First-principles data

[r²SCAN] Ba2SbNbO6 (space group C2/m, #12) (remark: doubtful): mean electron effective mass = 0.51 m_e
[LDA] CsH2I (space group Pmmn, #59): mean electron effective mass = 0.65 m_e
[r2SCAN+SOC] WSrS4 (space group I41/a, #88): mean electron effective mass = 0.94 m_e
[r²SCAN] Al7InN5P3 (space group Pm, #6): mean electron effective mass = 0.30 m_e